According to r²SCAN, tetragonal Sr2Ag4AlSn3 (P-4m2) has a reflectivity (450 nm) of 42 %, a reflectivity (550 nm) of 50 %, a reflectivity (633 nm) of 65 % and a reflectivity (650 nm) of 66 %.
According to r²SCAN, lithium strontium hexafluoroaluminate (LiSAF) has an effective mass of holes in the a–b plane of 26 m0 and a m_h* (∥ c) of 16 m0.
At the r²SCAN+rVV10 level, monoclinic KBaCrS4 (P21/m) shows a D(E_F) of 0.36 per eV per atom.
At the r²SCAN level, TiTaMnRu (P4mm) shows an absorption cross section per particle volume (C_abs/V) for a small sphere immersed in water, 400 to 700 nm of 6.8 μm²/μm³ and an absorption cross section per particle volume (C_abs/V) for a small sphere immersed in water, 700 to 1350 nm of 2.6 μm²/μm³.
At the r²SCAN level, orthorhombic Sr3Zn3Al8 (Immm) shows a V/N of 21.3 Å³ per atom.
According to r²SCAN + SOC, cubic TaPtGa (F-43m) has a SOC-induced valence-band spin splitting of 320 meV, a spin splitting of the conduction band of 0.00 meV and a coefficient α of the linear-in-k spin splitting in the conduction band of 0.25 eV Å.
According to r²SCAN, cubic Mn3Ga (Fm-3m) has an ω_p of 4.50 eV, an rms electron group velocity at E_F of 4.44 ×10⁵ m/s, a bulk resistivity × electron mean free path of 11.2 ×10⁻¹⁶ Ω m² and a spin polarisation of the current of 3 %.
At the r²SCAN level, CrRu2Ir (P4/mmm) shows a magnetization M of 0.19 μB/atom.